Simulation summary

According to HSE06 hybrid DFT, CoVO3 (space group P-1) has a computed direct band gap of 2.76 eV.